Computed values

- amorphous Nb2O5, reaction Nb-O + CH3OH → Nb-OCH3 + H-O of one molecule with one Nb-O bond, at one 1.8 Å bond picked for a low product, with the attacked Nb bonded to 5 O, and the leaving O to 2 Nb at an angle of 142° to the bond, with the molecule beside it, before it reacts: r²SCAN+rVV10 (remark: a learned potential made the glass; other bonds change too) Nb···O separation of the attacked centre and the leaving atom 1.91 Å, r(Nb_attacked–O_molecule) 2.28 Å, distance of the transferred hydrogen atom from the molecule's oxygen atom 1.05 Å, leaving O–transferred H separation 2.53 Å